Computed values

The reaction O-H* + Ta(NMe2)5 → O-Ta(NMe2)4* + HNMe2 (first ligand exchange) on hydroxylated hexagonal La$_2$O$_3$(0001) with a surface OH concentration of 10.0 × 10¹⁴ cm⁻² (1.20 nm² cell) was studied in RPBE//r²SCAN+rVV10 (remark: r2SCAN+rVV10 missed its lab check on barriers), where its forward reaction barrier from the adsorbed state equals 0.26 eV, its ΔE$_{TS}$ with reactants at infinite separation as reference equals 1.77 eV, its energy barrier of the reverse surface reaction, from adsorbed products equals 0.80 eV and its ΔE‡_overall, largest rise from any state to a subsequent one, desorption step included equals 1.77 eV.
Within r²SCAN-D4//ωB97X-D3(BJ), the gas-phase dissociative electron attachment e⁻ + VHEt3 → VEt3⁻ (rearranged) + H (remark: not checked against measurements) is found to have a minimum energy thermochemically required for the reaction at 0 K of 1.59 eV.
An O atom (neighbours Ga at 1.87 Å (which has 4 O), In at 2.06 Å (4 O), In at 2.09 Å (5 O)) in amorphous In-Ga-Zn oxide (In:Ga:Zn = 2:1:2) (defect-free, quenched sample 7) was studied in r2SCAN (remark: not checked against measurements; a learned potential made the glass), where its initial-state oxygen 1s core-electron binding energy minus its mean value in the film without defects equals 0.24 eV.
The reaction Si-O + CH3OH → Si-OCH3 + H-O of one molecule with one Si-O bond in organosilicate glass (SiCOH) with CH2 as a quarter of its bridges (modelled as Si32C16O48H32) (at one 1.62 Å bond picked as typical, with the attacked Si bonded to 3 O and 1 C, and the leaving O to 2 Si at an angle of 133° to the bond) was studied in PBE0-D3(BJ) on r²SCAN+rVV10 geometries (remark: the same calculation in r2SCAN+rVV10 missed its lab check on reaction energies; the glass is a bond-switching model), where its energy of reaction from the separated gas molecule and glass, negative when energetically favored equals 1.17 eV.
Within PBEsol on HSE06 geometries, the La$_{Hf}$-Al$_{Hf}$ associate in ordered Hf$_{0.5}$Zr$_{0.5}$O$_2$ (Pc) (polar orthorhombic phase, Hf and Zr in alternate (001) planes, charge -1, spin 1/2, about C1 symmetry) (remark: this charge is never the stable one) is found to have a total aluminum spin population of -0.01 electrons, a total hafnium spin population of 0.00 electrons, a total lanthanum spin population of 0.01 electrons, a total oxygen spin population of 1.00 electrons and a total zirconium spin population of -0.01 electrons.
The Zr$_{Al}$ defect in Ni$_2$Al$_3$ (P-3m1) (the lowest of the inequivalent sites, rich limits set by the pure elements or spontaneous vacancies, ignoring other compounds) was studied in RPBE on r²SCAN geometries (remark: not checked against measurements), where its Zr impurity formation energy in the Ni-rich limit, referenced to bulk Zr equals 0.05 eV and its Zr impurity formation energy in the Al-rich limit, referenced to bulk Zr equals 1.04 eV.
Cd$_{i}$ diffusion in RuSi (Pm-3m) was studied in PBEsol on r²SCAN geometries (remark: not checked against measurements; sensitive to the numerical settings), where its E$_m$ (3D) equals 2.69 eV and its solution energy at the highest saddle point, relative to bulk Cd equals 10.78 eV.
Within r2SCAN, an O atom (bonded to 1 In, 1 Ga and 1 Zn; 3.99 Å from the defect) at interstitial H (charge -1; as H on metal; nearest metals Zn at 1.6 Å, Zn at 1.9 Å, In at 2.0 Å, Zn at 2.2 Å and In at 3.4 Å) in amorphous InGaZnO_x (In/Ga/Zn molar ratio 5/1/6) (remark: such values missed their lab check; a learned potential made the glass; usually not the lowest form at this charge) is found to have a C_Q (e²qQ/h) of ¹⁷O of 4.37 MHz and an EFG tensor asymmetry of 0.61.